{"formula": "silicon diffusing along a symmetric Σ3 (112)[1-10] tilt boundary in FCC rhodium", "xc": "DFT (PBEsol)", "remark": "the same calculation in r2SCAN missed its lab check", "relative stability of substitutional Si (energy above the lowest-energy Si state there) [eV]": 0.00, "energy difference between the substitutional Si–vacancy pair on Rh sites and the most stable state of Si there [eV]": 1.43, "relative energy of the Si interstitial or interstitialcy, referenced to the most stable Si state there [eV]": 0.54}